Simulation summary

* orthorhombic GeSe2 [Fdd2, orthorhombic], (010) slab, slab thickness = 10.1 Å: PW91 electron affinity χ 4.83 eV
* trigonal AlAs3Ga2 [P3m1, trigonal], (11-20) slab, slab thickness = 10.2 Å: HSE06 electron affinity χ 4.06 eV
* α-NaFeO2-type BiKS2, (10-10) slab, slab thickness = 7.2 Å: PBE+D3 electron affinity χ 4.13 eV
* rhombohedral B4N3P [R-3m, rhombohedral], freestanding sheet, 1L: LDA (remark: doubtful) electron affinity χ 3.14 eV